Computed values

1. L12 ScGa3 (space group Pm-3m): HSE (remark: not checked against measurements) specific Sharvin conductance, (001) plane 0.811 ×10¹⁵ S/m², specific Sharvin conductance, (110) plane 0.807 ×10¹⁵ S/m², specific Sharvin conductance, (111) plane 0.789 ×10¹⁵ S/m², orientation-averaged ballistic conductance per unit area 0.807 ×10¹⁵ S/m²
2. 211 MAX phase V2AlC: HSE (remark: not checked against measurements; this method has a lower state, which isn't used) specific Sharvin conductance, (0001) plane 0.321 ×10¹⁵ S/m², specific Sharvin conductance, (10-10) plane 0.767 ×10¹⁵ S/m², specific Sharvin conductance, (11-20) plane 0.766 ×10¹⁵ S/m², specific Sharvin conductance, (10-11) plane 0.757 ×10¹⁵ S/m², orientation-averaged ballistic conductance per unit area 0.652 ×10¹⁵ S/m²